crystal	symmetry	functional	remark	result
ordered ZnGe0.5Si0.5Sb2	I-4	DFT (r2SCAN)	-	hole effective mass (harmonic mean over directions) 0.083 mₑ
YLuTa2O8	C2	AM05	-	hole effective mass (harmonic mean over directions) 1.803 mₑ
GeSSe	I212121	WC	-	hole effective mass (harmonic mean over directions) 1.207 mₑ
Al4SbBi3	P-43m	rSCAN	-	hole effective mass (harmonic mean over directions) 0.069 mₑ
RbLi2O3	Imm2	vdW-DF2	-	hole effective mass (harmonic mean over directions) 3.182 mₑ
ScMoN3	Cmcm	DFT (PBEsol)	-	hole effective mass (harmonic mean over directions) 0.527 mₑ; G_VRH 67.97 GPa; Young's modulus (Voigt–Reuss–Hill average) 179.7 GPa; ν_VRH 0.322; longitudinal acoustic velocity (polycrystalline average) 7.104 km/s
NaRbBi2Se4	C2	DFT (PBEsol)	doubtful: two programs disagree under PBEsol	hole effective mass (harmonic mean over directions) 2.157 mₑ
RbCsHgTe	F-43m	r²SCAN+D3(BJ)	-	hole effective mass (harmonic mean over directions) 0.910 mₑ
MgZn3S2Te2	R3m	DFT (LDA)	-	hole effective mass (harmonic mean over directions) 0.300 mₑ; G_VRH 15.16 GPa; Young's modulus (Voigt–Reuss–Hill average) 41.87 GPa; elastic stiffness c11 88.94 GPa; elastic stiffness c12 42.49 GPa
RbTl2TaO4	Cm	N12	-	hole effective mass (harmonic mean over directions) 1.517 mₑ
AsFCl2	Cm	rVV10	-	hole effective mass (harmonic mean over directions) 1.653 mₑ; G_VRH 5.65 GPa; Young's modulus (Voigt–Reuss–Hill average) 14.51 GPa; ν_VRH 0.283
LiNaGa2S4	I-4	revTPSS	-	hole effective mass (harmonic mean over directions) 0.710 mₑ
Cs3Au3P2	R-3m	DFT (PBEsol)	-	hole effective mass (harmonic mean over directions) 0.704 mₑ; G_VRH 6.89 GPa; Young's modulus (Voigt–Reuss–Hill average) 18.70 GPa; elastic stiffness c11 29.48 GPa; elastic stiffness c12 10.88 GPa
K3InCl6	R-3	BLYP	doubtful	hole effective mass (harmonic mean over directions) 7.109 mₑ
MgAgCl3	P-31m	DFT (PBEsol)	doubtful	hole effective mass (harmonic mean over directions) 1.636 mₑ
ZrPt2Se5Te	Cm	optB88-vdW	-	hole effective mass (harmonic mean over directions) 0.677 mₑ